Simulation summary

| formula | symmetry | case | method | remark | result |
|---|---|---|---|---|---|
| ZnPS3 | - | Ag substituting for Zn in a sheet, 1 in 6 | HSE06 | - | theoretical widest gap in the density of states around EF 3.090 eV; theoretical HOMO-LUMO gap 0.000 eV |
| Rb2YScSe4 | P2/m, #10 | hafnium on the scandium site (Hf_{Sc}), sublattice concentration 1/4 | AK13 | - | largest local spin magnetic moment μ_spin 0.470 μ_B |
| Y2CdGe2 | P4/mbm, #127 | tin on the germanium site (Sn_{Ge}), sublattice concentration 1/12 | PET-MAD-S 1.6 (machine-learned potential) | - | energy of substitution 0.56 eV |
| CsCdZn3As3 | Pmm2, #25 | neutral native cadmium interstitial (Cd_{i}), calculated in a cell of 32 atoms | HSE06 | - | theoretical widest gap in the density of states around EF 0.343 eV; theoretical HOMO-LUMO gap 0.000 eV |
| orthorhombic SrCuO2 | - | rubidium on the strontium site (Rb_{Sr}), 25% Rb-doped | r2SCAN+D3(BJ)-ATM | - | D(E) averaged from about 0.4 eV below to about 0.4 eV above EF 0.177 states/eV per atom |
| Tm | - | thin film exposing the (001) face, around 8 angstroms thick, outermost thulium swapped out for zirconium | r²SCAN | - | largest local spin magnetic moment μ_spin 1.784 μ_B |
| LaFAt2 | R3m | Te substituting for At (site 1 of 2), 1 in 14 | SOGGA | - | net spin magnetic moment per cell 0.996 μ_B |
| Ni3GeSi | P-6m2, #187 | - | GGA-PBEsol | - | formation energy -0.45 eV atom⁻¹ |
| KBiTe2 (11-20) surface | R-3m, #166 | film 9.0 angstroms in thickness | MACE-MPA-0 (machine-learned potential) | - | surface formation energy 0.28 J/m² |
| Na2TiF6 | P-31m | S substituting for F, 1 in 18 | B3LYP | - | theoretical widest gap in the density of states around EF 2.382 eV; theoretical HOMO-LUMO gap 2.382 eV; net spin magnetic moment per cell 1 μ_B; largest local spin magnetic moment μ_spin 0.666 μ_B |
| Ta2NbWC2 | P3m1 | neutral Nb-on-W antisite, 24-atom cell, from the pure elements | r2SCAN+rVV10 | - | formation energy -0.88 eV |
| GaAsS3Se | P1 | neutral Ga vacancy, 36-atom cell | r²SCAN | - | average nearest-neighbor outward relaxation at the defect site -0.496 Å; maximum change in position of a host atom 1.299 Å |
| RuRhPt2Al4 (110) surface | P4mm, #99 | film 6.5 angstroms in thickness | r²SCAN | - | theoretical band gap 0.00 eV |
| Pt3Ag3Te8 | R-3m | neutral Te-on-Ag antisite (6-fold site), 28-atom cell | TASK | - | D(E) averaged from about 0.4 eV below to about 0.4 eV above EF 0.406 states/eV per atom |
| Sr2Ga6Al7Si | P1 | far pair | LDA | - | D(E) averaged from about 0.4 eV below to about 0.4 eV above EF 0.302 states/eV per atom |
| CuInW2O8 | P2, #3 | neutral native tungsten interstitial (W_{i}), calculated in a cell of 24 atoms | HSE06 | - | theoretical widest gap in the density of states around EF 1.219 eV; theoretical HOMO-LUMO gap 1.219 eV; net spin magnetic moment per cell 2 μ_B |
| Al4NP3 | Cm, #8 | - | GFN1-xTB (tight binding) | - | bulk modulus K 73 GPa |
| Cs2AgAuCl2F4 | Fmmm | - | HSE06 | - | calculated density 4.859 g/cc; average nearest-neighbor distance 2.373 Å; unit cell dimension a 9.483 Å; b-axis lattice constant 9.953 Å; c-axis length 10.39 Å |
| YCu2Ga2 | I4/mmm, #139 | neutral yttrium-on-gallium antisite (Y_{Ga}), calculated in a cell of 25 atoms | GGA-PBEsol | - | D(E) averaged from about 0.4 eV below to about 0.4 eV above EF 0.501 states/eV per atom |
| K5CuSb2 | R-3m, #166 | silver on the copper site (Ag_{Cu}), sublattice concentration 1/4 | HSE06 | - | theoretical widest gap in the density of states around EF 1.459 eV; theoretical HOMO-LUMO gap 1.459 eV |
| TaMn2Ga | P4/mmm, #123 | - | GGA-PBEsol | - | D(E) averaged from about 0.4 eV below to about 0.4 eV above EF 0.706 states/eV per atom; spin polarisation in the vicinity of the Fermi level -59.23 %; largest local spin magnetic moment μ_spin 1.240 μ_B |
| Ti3VC2N2 (010) surface | Cm, #8 | film 4.5 angstroms in thickness | HISS | - | theoretical band gap 0.00 eV |
| TaPd3 (100) surface | P21/m, #11 | film 9.5 angstroms in thickness | r2SCAN+SOC | doubtful: it includes the strain energy of another functional's geometry | surface formation energy 1.97 J/m² |
| Heusler FeCo2Ge | Fm-3m, #225 | platinum on the cobalt site (Pt_{Co}), sublattice concentration 1/16 | GGA-PBEsol | - | D(E) averaged from about 0.4 eV below to about 0.4 eV above EF 1.129 states/eV per atom; net spin magnetic moment per cell 42.39 μ_B; largest local spin magnetic moment μ_spin 2.793 μ_B |